Calculated properties

Mn₂CoFe₃ in P-3m1 by rSCAN (remark: doubtful: it includes the strain energy of another functional's geometry) => mixing enthalpy with respect to Pm-3m CoFe and Pm-3m MnFe -59.72 meV per atom